First-principles data

| formula | symmetry | case | method | electron work function [eV] | experiment |
|---|---|---|---|---|---|
| samarium cobalt germanide (SmCoGe₂) | Immm | (105) facet, no spin | DFT (r2SCAN) | 3.9 | - |
| β-MoGe2 | I4/mmm | (103) surface | r2SCAN+rVV10 | 4.5 | - |
| Co2MnN3 | Imm2 | (010) surface | DFT (r2SCAN) | 5.1 | - |
| YPt₂Al intermetallic | P6₃/mmc | (10-16) facet | DFT (r2SCAN) | 3.6 | - |
| lanthanum nickel sulfide (La₂Ni₂S) | R-3m | (01-18) facet, no spin | DFT-PBEsol | 3.2 | - |
| YAu₃ intermetallic | Cmcm | (001) facet | DFT (r2SCAN) | 4.5 | - |
| (110)-oriented Hf₅BN₄ surface | I4/m | - | DFT (r2SCAN) | 2.3 | - |
| (0001)-oriented Zr₆CsB₃Te₆ surface | P-31m | - | r2SCAN+rVV10 | 1.9 | - |
| Ru₂ZrAl intermetallic | P4/mmm | (001) facet | DFT (r2SCAN) | 3.7 | - |
| (111)-oriented MnP-type NiSi surface | - | no spin | DFT (r2SCAN) | 4.7 | NiSi (Pnma): work function = 4.84 eV (approximate value) |
| Fe₃Pd₄ intermetallic | C2/m | (31-1) facet | DFT (r2SCAN) | 4.7 | - |
| KCu2Au3 | P6/mmm | (20-21) surface | r2SCAN+rVV10 | 3.8 | - |
| TiPt₈ intermetallic | I4/mmm | (301) facet | DFT (r2SCAN) | 5.4 | - |
| Rb2Na | P63/mmc | (11-23) surface | r2SCAN+rVV10 | 2.0 | - |
| MnPd₂ intermetallic | Pnma | (010) facet | DFT (r2SCAN) | 4.5 | - |
| (100)-oriented CoFe₂Ta₂TiAs₃ surface | Imm2 | no spin | DFT (r2SCAN) | 4.1 | - |